Calculated properties

Calculations on a (1 0 0)-oriented surface of titanium gallium carbide (Ti$_3$GaC) (P4/mbm, no. 127) (8.7 Å thick film) with HISS yield a work function of 2.6 eV.
Calculations on intermetallic CuZn$_2$Al (1 0 0) (I4/mmm, no. 139) (7.5 Å thick film) with DFT (PBEsol) yield a surface energy per unit area of 1.3 J m⁻².
Calculations on Al$_5$B$_{20}$C$_2$N$_{23}$ (P1, no. 1) (short dopant–dopant distance) with DFT (r2SCAN) (remark: doubtful: the reference from which the result counts may be unsound) yield a pair interaction energy (negative = attractive) of -2.137 eV.
Calculations on Mn substituting for In in zinc-blende InAs (F-43m) (12.5% Mn) with DFT (r2SCAN) yield a unit cell dimension a of 6.062 Å, a doped-site bond distance d$_{avg}$, averaged over the 4 nearest neighbours of 2.520 Å and a ΔV$_{atom}$/V$_{atom}$ of -2.279 %.
With hybrid DFT (HSE06), we obtain for a neutral vacancy on the I sublattice in KSrBrI$_2$ (Cmcm, no. 63) (30-atom host supercell) a calculated largest E$_g$ near the Fermi energy of 3.215 eV, a calculated ε(lowest unoccupied) − ε(highest occupied) of 0.840 eV, a total spin magnetic moment of the cell of 1 Bohr magnetons and a largest atomic spin magnetic moment of 0.041 Bohr magnetons.
With DFT (PBEsol), we obtain for P on the O site in Rb$_2$CdSe$_2$O$_6$ (R$\bar{3}$m, no. 166) (1 of 24 replaced) a total spin magnetic moment of the cell of 1 Bohr magnetons and a largest atomic spin magnetic moment of 0.405 Bohr magnetons.
With HSEsol, we obtain for SnGeSe$_2$Te$_2$ (P1, no. 1) a strong-absorption onset (α = 10 μm⁻¹) of 1.817 eV, a reflectivity at 589 nm of 41.44 %, an index of refraction at 589 nm of 4.297, an absorption index k at 589 nm of 1.137, an index of refraction at 193 nm of 1.613 and an absorption index k at 193 nm of 2.172.
Calculations on intermetallic Fe$_6$Mn$_2$Co (R$\bar{3}$, no. 148) with hybrid DFT (HSE06) (remark: doubtful) yield a cell volume per atom of 13 Å^3/atom.
Calculations on intermetallic Nb$_6$Fe$_7$ (R$\bar{3}$m, no. 166) with PBEsol+DMFT yield a maximum dynamically screened moment of a d shell in the paramagnetic state of 0.675 Bohr magnetons and a largest instantaneous d-shell magnetic moment of 1.915 Bohr magnetons.
With PET-MAD-S 1.6+D3(BJ) (machine-learned potential), we obtain for Sb on the Pb site in calcium lead sulfide (CaPb$_4$S$_5$) (I4/m, no. 87) (1 of 12 replaced) an energy of substitution of 1.7 eV.
Calculations on the (100) surface of CdHg2S3 (Imm2) (12.4 Å film) with DFT (r2SCAN) yield an electron affinity of 4.9 eV.
Calculations on a neutral O vacancy in Sr2ScRuO6 (R-3) (30-atom cell, from the pure elements) with DFT (r2SCAN) (remark: not the ground state) yield a defect formation enthalpy ΔH$_f$ of 4.2 eV.
Calculations on intermetallic FeIr$_4$Zn (1 1 0) (P4/mmm, no. 123) (7.6 Å thick film) with MACE-MPA-0 (machine-learned potential) (remark: not the ground state) yield a surface energy per unit area of 2.3 J m⁻².
Calculations on intermetallic V$_4$Pd (1 0 0) (Fmmm, no. 69) (6.1 Å thick film) with DFT (PBEsol) yield a mean nearest-neighbour distance of 2.427 Å, a distance between the top and bottom atomic planes of the slab of 4.942 Å and a minimum nearest-neighbour distance of 2.386 Å.
Calculations on Tl on the Cd site in beryllium cadmium telluride (BeCd$_4$Te$_5$) (I$\bar{4}$, no. 82) (1 of 12 replaced) with PET-OMat-S+D3(BJ) (machine-learned potential) yield an energy of substitution of 1.0 eV.
With r²SCAN+rVV10, we obtain for a neutral vacancy on the Ag sublattice (site 2 of 7) in intermetallic AuAg$_{14}$Bi (Amm2, no. 38) (32-atom host supercell) a density of states within about 0.4 eV of the Fermi energy of 0.289 states/eV per atom.
With DFT (PBEsol), we obtain for intermetallic MnPdNi$_4$ (P$\bar{1}$, no. 2) a volumetric mass density of 9.505 g/cm3, a mean nearest-neighbour distance of 2.463 Å and a mean interatomic distance between manganese and its 12 nearest neighbouring atoms of 2.552 Å.
With hybrid DFT (HSE06), we obtain for vanadium on the Ga site in SC16 GaAs (1 of 16 replaced) (remark: doubtful: it includes the strain energy of another functional's geometry) an energy of substitution of 0.0 eV.
Calculations on a (1 0 0)-oriented surface of titanium molybdenum carbide (Ti$_3$MoC$_4$) (I4/mmm, no. 139) (6.4 Å thick film) with DFT (r2SCAN) yield a density of states within about 0.2 eV of the Fermi energy of 0.205 states/eV per atom.
Calculations on intermetallic Au$_5$Cu$_6$Zn (Immm, no. 71) with EV93 yield a density of states within about 0.4 eV of the Fermi energy of 0.295 states/eV per atom.
Calculations on Br on the Se site in ScAuSnS$_2$Se (Cmcm, no. 63) (1 of 6 replaced) with DFT-LDA (remark: doubtful: it includes the strain energy of another functional's geometry) yield an energy of substitution of -0.5 eV.
Calculations on a (001) film of intermetallic CoNi (film thickness ca. 8 Å, Miller–Bravais indices {10-11} in the hexagonal parent, Fe substitution at the outermost Co positions) with DFT (PBEsol) yield a work function of 5.1 eV.
With DFT (r2SCAN), we obtain for Ba8ZnHg3As2P6 (P1) a calculated energy gap of 0.6 eV.
With r²SCAN+D3(BJ)+SOC, we obtain for intermetallic LaCu$_2$Zn$_4$ (1 0 1) (I4/mmm, no. 139) (12.1 Å thick film) a surface energy per unit area of 1.8 J m⁻².
Calculations on PbVO$_3$Cl (Pnma, no. 62) with DFT (PBEsol) yield a cell volume per atom of 16 Å^3/atom.
Calculations on a neutral vacancy on the Cs sublattice in cesium thallium titanium chloride (Cs$_2$TlTiCl$_6$) (R$\bar{3}$, no. 148) (30-atom host supercell) with DFT (r2SCAN) (remark: doubtful: the run may have ended in a false, metastable or unconverged electronic or spin state) yield a largest atomic spin magnetic moment of 0.851 Bohr magnetons.
With r²SCAN+SOC, we obtain for In$_3$Al$_2$As$_4$Sb (Imm2, no. 44) a hole effective mass (harmonic mean over directions) of 0.107 m_e.
Calculations on a sheet of NbSn$_2$S$_4$Se$_2$ (C2/m, no. 12) (1 monolayer) with rVV10 yield a work function of 5.7 eV.
Calculations on intermetallic CaPdCuGa$_2$ (1 0 0) (I$\bar{4}$m2, no. 119) (4.2 Å thick film) with DFT (r2SCAN) yield a work function of 3.8 eV.
With DFT (PBEsol), we obtain for K$_2$MnGeF$_6$ (R$\bar{3}$, no. 148) a hole effective mass (harmonic mean over directions) of 0.783 m_e and a largest atomic spin magnetic moment of 4.293 Bohr magnetons.
With r²SCAN+rVV10, we obtain for Fe on the vanadium site in zircon-type ScVO$_4$ (I4$_1$/amd, no. 141) (x_Fe = 12.5%) a total spin magnetic moment of the cell of 3 Bohr magnetons and a largest atomic spin magnetic moment of 2.148 Bohr magnetons.
With DFT (r2SCAN), we obtain for La2Fe2In (P4/mbm) a density of states within about 0.4 eV of the Fermi energy of 0.756 states/eV per atom, a spin polarization ratio near the Fermi energy of -14.54 % and a largest atomic spin magnetic moment of 2.642 Bohr magnetons.